Computed values

## rhombohedral C2 Li1 Mg1 Na1 O6 (space group #146)
SevenNet-0 (machine-learned potential) results
K0: 37 GPa

## GeTe (space group Pnma), (001) surface, 4.3 Å film
DFT (PBE) results
average nearest-neighbour interatomic distance: 2.789 Å
separation of the film's two opposite outermost atomic planes: 2.313 Å
closest atom–atom distance: 2.789 Å

## hexagonal zirconium disulfide (space group #186), two-dimensional crystal, 3-layer
PBE+D3(BJ) results
theoretical electronic band gap: 0.98 eV
lab value: bulk ZrS2 (P-3m1): band gap = 1.7 eV

## ε-AuSn2(100), t_film = 6.9 Å
DFT (PBE) results
electron work function: 4.07 eV

## orthorhombic C1 N2 Nb1 Zr2(010) (space group #44), t_film = 6.8 Å
DFT (PBEsol) results
remark: doubtful
density of states within about 0.2 eV of the Fermi energy: 0.293 states/eV per atom

## Mo2WO9 (space group Cmmm)
DFT (r2SCAN) results
Debye temperature from elastic constants: 655.7 K

## NiFe intermetallic, slab model of the (001) surface, t_film ≈ 9 Å, surface ∥ parent {110}_cubic, outermost Fe → Ru
DFT (r2SCAN) results
density of states within about 0.2 eV of the Fermi energy: 0.898 states/eV per atom
spin polarisation in the vicinity of the Fermi level: -65.80 %
largest on-site spin moment: 3.067 μ_B

## monoclinic Ge4 Li4 Nb1 O20 Ta3 (space group #6)
DFT (PBE) results
atomic volume: 12.6 Å^3/atom